DFT results

r2SCAN + SOC gives Bi2 Na3 Sc1 Te6 [C2/m, monoclinic] an energy separation of the spin-split valence bands of 0.00 meV, a coefficient α of the SOC-induced valence-band spin splitting of 0.00 eV Å, a conduction band spin-splitting energy of 0.00 meV and a conduction band spin splitting parameter α<sub>c</sub> of 0.00 eV Å.
r2SCAN + SOC predicts that In2 Se4 Zn1 [P3m1, trigonal] has an energy separation of the spin-split valence bands of 0.00 meV and a conduction band spin-splitting energy of 0.00 meV.
r2SCAN + SOC predicts that Br8 Cs1 Tl3 [P-3m1, trigonal] has an energy separation of the spin-split valence bands of 0.00 meV, a coefficient α of the SOC-induced valence-band spin splitting of 0.00 eV Å, a conduction band spin-splitting energy of 0.00 meV and a conduction band spin splitting parameter α<sub>c</sub> of 0.00 eV Å.
r2SCAN + SOC gives anti-B-sesquioxide-type Mg<sub>3</sub>N<sub>2</sub> an energy separation of the spin-split valence bands of 0.00 meV, a coefficient α of the SOC-induced valence-band spin splitting of 0.00 eV Å, a conduction band spin-splitting energy of 0.00 meV and a conduction band spin splitting parameter α<sub>c</sub> of 0.00 eV Å.
r2SCAN + SOC predicts that O6 Pt1 Sr4 [R-3c, rhombohedral] has an energy separation of the spin-split valence bands of 0.00 meV, a coefficient α of the SOC-induced valence-band spin splitting of 0.00 eV Å, a conduction band spin-splitting energy of 0.00 meV and a conduction band spin splitting parameter α<sub>c</sub> of 0.00 eV Å.
r2SCAN + SOC predicts that Bi1 Cl1 Mo1 O4 [C2/m, monoclinic] has an energy separation of the spin-split valence bands of 0.00 meV, a coefficient α of the SOC-induced valence-band spin splitting of 0.00 eV Å, a conduction band spin-splitting energy of 0.00 meV and a conduction band spin splitting parameter α<sub>c</sub> of 0.00 eV Å.
r2SCAN + SOC gives Cs1 F8 Li1 U1 [I-4, tetragonal] an energy separation of the spin-split valence bands of 33 meV, a coefficient α of the SOC-induced valence-band spin splitting of 0.14 eV Å and a conduction band spin-splitting energy of 14 meV.
r2SCAN + SOC gives Br1 Ge1 I2 Rb1 [Cm, monoclinic] an energy separation of the spin-split valence bands of 0.00 meV, a coefficient α of the SOC-induced valence-band spin splitting of 0.27 eV Å, a conduction band spin-splitting energy of 27 meV and a conduction band spin splitting parameter α<sub>c</sub> of 0.93 eV Å.
r2SCAN + SOC predicts that Cs3 O5 Rb3 Zn2 [Cm, monoclinic] has an energy separation of the spin-split valence bands of 0.00 meV and a conduction band spin-splitting energy of 0.00 meV.
r2SCAN + SOC predicts that In1 O2 Rb1 [R-3m, rhombohedral] has an energy separation of the spin-split valence bands of 0.00 meV, a coefficient α of the SOC-induced valence-band spin splitting of 0.00 eV Å, a conduction band spin-splitting energy of 0.00 meV and a conduction band spin splitting parameter α<sub>c</sub> of 0.00 eV Å.
r2SCAN + SOC predicts that Cs1 Cu3 S5 Sc2 [Cmcm, orthorhombic] has an energy separation of the spin-split valence bands of 0.00 meV, a coefficient α of the SOC-induced valence-band spin splitting of 0.00 eV Å, a conduction band spin-splitting energy of 0.00 meV and a conduction band spin splitting parameter α<sub>c</sub> of 0.00 eV Å.
r2SCAN + SOC predicts that Br2 Ca1 I1 Rb1 [P4mm, tetragonal] has an energy separation of the spin-split valence bands of 0.00 meV and a conduction band spin-splitting energy of 0.00 meV.
r2SCAN + SOC gives Cs1 Mo1 N3 O11 [C2, monoclinic] an energy separation of the spin-split valence bands of 2 meV and a conduction band spin-splitting energy of 0.00 meV.
r2SCAN + SOC predicts that Ag2 Se3 Si1 [Cmc2<sub>1</sub>, orthorhombic] has an energy separation of the spin-split valence bands of 26 meV, a coefficient α of the SOC-induced valence-band spin splitting of 0.15 eV Å and a conduction band spin-splitting energy of 0.00 meV.
r2SCAN + SOC gives F8 La2 Pb1 [C2/m, monoclinic] an energy separation of the spin-split valence bands of 0.00 meV, a coefficient α of the SOC-induced valence-band spin splitting of 0.00 eV Å, a conduction band spin-splitting energy of 0.00 meV and a conduction band spin splitting parameter α<sub>c</sub> of 0.00 eV Å.
r2SCAN + SOC gives Cs3Cu2Cl5 [Pnma] an energy separation of the spin-split valence bands of 0.00 meV, a coefficient α of the SOC-induced valence-band spin splitting of 0.00 eV Å, a conduction band spin-splitting energy of 0.00 meV and a conduction band spin splitting parameter α<sub>c</sub> of 0.00 eV Å.
r2SCAN + SOC gives Al(HPO<sub>4</sub>)(H<sub>2</sub>PO<sub>4</sub>)·H<sub>2</sub>O [P2<sub>1</sub>/c, monoclinic] an energy separation of the spin-split valence bands of 0.00 meV, a coefficient α of the SOC-induced valence-band spin splitting of 0.00 eV Å, a conduction band spin-splitting energy of 0.00 meV and a conduction band spin splitting parameter α<sub>c</sub> of 0.00 eV Å.
r2SCAN + SOC predicts that Cs2 Mo3 O10 [C2/c, monoclinic] has an energy separation of the spin-split valence bands of 0.00 meV, a coefficient α of the SOC-induced valence-band spin splitting of 0.00 eV Å, a conduction band spin-splitting energy of 0.00 meV and a conduction band spin splitting parameter α<sub>c</sub> of 0.00 eV Å.
r2SCAN + SOC gives Cl7 Cs2 P1 [Fm-3m, cubic] an energy separation of the spin-split valence bands of 0.00 meV, a coefficient α of the SOC-induced valence-band spin splitting of 0.00 eV Å, a conduction band spin-splitting energy of 0.00 meV and a conduction band spin splitting parameter α<sub>c</sub> of 0.00 eV Å.
r2SCAN + SOC predicts that H7 Rb3 Si1 [P4/mbm, tetragonal] has an energy separation of the spin-split valence bands of 0.00 meV, a coefficient α of the SOC-induced valence-band spin splitting of 0.00 eV Å, a conduction band spin-splitting energy of 0.00 meV and a conduction band spin splitting parameter α<sub>c</sub> of 0.00 eV Å.
r2SCAN + SOC predicts that Ca3PdAs2 [Pnma] has an energy separation of the spin-split valence bands of 0.00 meV, a coefficient α of the SOC-induced valence-band spin splitting of 0.00 eV Å, a conduction band spin-splitting energy of 0.00 meV and a conduction band spin splitting parameter α<sub>c</sub> of 0.00 eV Å.
r2SCAN + SOC predicts that RbAuCl2 [R-3m] has an energy separation of the spin-split valence bands of 0.00 meV, a coefficient α of the SOC-induced valence-band spin splitting of 0.00 eV Å, a conduction band spin-splitting energy of 0.00 meV and a conduction band spin splitting parameter α<sub>c</sub> of 0.00 eV Å.
r2SCAN + SOC predicts that K2BaO2 [P-3m1] has an energy separation of the spin-split valence bands of 0.00 meV, a coefficient α of the SOC-induced valence-band spin splitting of 0.00 eV Å, a conduction band spin-splitting energy of 0.00 meV and a conduction band spin splitting parameter α<sub>c</sub> of 0.00 eV Å.
r2SCAN + SOC predicts that C<sub>15</sub>H<sub>11</sub>BrN<sub>2</sub>O [P-1, triclinic] has an energy separation of the spin-split valence bands of 0.00 meV, a coefficient α of the SOC-induced valence-band spin splitting of 0.00 eV Å, a conduction band spin-splitting energy of 0.00 meV and a conduction band spin splitting parameter α<sub>c</sub> of 0.00 eV Å.
r2SCAN + SOC predicts that clinopyroxene CaZnGe2O6 [C2/c] has an energy separation of the spin-split valence bands of 0.00 meV, a coefficient α of the SOC-induced valence-band spin splitting of 0.00 eV Å, a conduction band spin-splitting energy of 0.00 meV and a conduction band spin splitting parameter α<sub>c</sub> of 0.00 eV Å.
r2SCAN + SOC gives Au1 Cl6 K2 Tl1 [P-1, triclinic] an energy separation of the spin-split valence bands of 0.00 meV, a coefficient α of the SOC-induced valence-band spin splitting of 0.00 eV Å, a conduction band spin-splitting energy of 0.00 meV and a conduction band spin splitting parameter α<sub>c</sub> of 0.00 eV Å.
r2SCAN + SOC predicts that BaBi2Mo4O16 [C2/c] has an energy separation of the spin-split valence bands of 0.00 meV, a coefficient α of the SOC-induced valence-band spin splitting of 0.00 eV Å, a conduction band spin-splitting energy of 0.00 meV and a conduction band spin splitting parameter α<sub>c</sub> of 0.00 eV Å.
r2SCAN + SOC predicts that Ba2 Bi2 Ca1 [Ibam, orthorhombic] has an energy separation of the spin-split valence bands of 0.00 meV, a coefficient α of the SOC-induced valence-band spin splitting of 0.00 eV Å, a conduction band spin-splitting energy of 0.00 meV and a conduction band spin splitting parameter α<sub>c</sub> of 0.00 eV Å.
r2SCAN + SOC predicts that Br5 Cl1 Hf1 Tl2 [I4mm, tetragonal] has an energy separation of the spin-split valence bands of 0.00 meV, a spin-orbit split-off energy of the conduction band of 0.16 eV and a conduction band spin-splitting energy of 0.00 meV.
r2SCAN + SOC gives Br2 Cl4 Rb2 Se1 [I4/mmm, tetragonal] an energy separation of the spin-split valence bands of 0.00 meV, a coefficient α of the SOC-induced valence-band spin splitting of 0.00 eV Å, a conduction band spin-splitting energy of 0.00 meV and a conduction band spin splitting parameter α<sub>c</sub> of 0.00 eV Å.
r2SCAN + SOC gives C<sub>11</sub>H<sub>13</sub>BrO<sub>2</sub>Se [Cc, monoclinic] an energy separation of the spin-split valence bands of 0.00 meV and a conduction band spin-splitting energy of 0.00 meV.
r2SCAN + SOC gives Ba4GeI4 [C2/m] an energy separation of the spin-split valence bands of 0.00 meV, a coefficient α of the SOC-induced valence-band spin splitting of 0.00 eV Å, a conduction band spin-splitting energy of 0.00 meV and a conduction band spin splitting parameter α<sub>c</sub> of 0.00 eV Å.